Calculations on the initial uptake of HfCl4 after the inhibitor diethyl sulfide (100 Pa; a full layer wherever it stays) on bare Ru(0001) surface relative to amorphous HfO$_{2}$ with 6.7 OH nm⁻² (precursor pressure of 10 Pa) with transition-state theory on r2SCAN+rVV10 (no better than guessing on published processes) (remark: this method missed its lab check on sticking probabilities; first steps on ideal surfaces, not a film's selectivity; one patch of a glass that a learned potential made; this approach missed its lab check on selectivity; uptake on HfO2 may be too high; uptake on Ru(0001) is rough) yield a log10 uptake rate on Ru(0001) minus log10 uptake rate on HfO$_{2}$ at 150 °C of 0.0.